First-principles data

tetragonal Sb₂Sc₂YZr [I4mm, tetragonal], (100) face, slab thickness = 6.2 Å; DFT (PBEsol); surface formation energy: 1.29 J/m2
tetragonal CoInSc₂ [P4/mmm, tetragonal], (110) face, slab thickness = 8.9 Å; vdW-DF2 (remark: doubtful: it includes the strain energy of another functional's geometry); surface formation energy: 1.04 J/m2
tetragonal Mg₄NiSc₅ [P4/mmm, tetragonal], (110) face, slab thickness = 9.0 Å; r²SCAN+rVV10 (remark: doubtful: it includes the strain energy of another functional's geometry); surface formation energy: 1.27 J/m2
tetragonal nickel monogermanide (NiGe) [P4/nmm, tetragonal], (001) face, slab thickness = 19.2 Å; HSEsol+SOC (remark: doubtful: it includes the strain energy of another functional's geometry); surface formation energy: 1.76 J/m2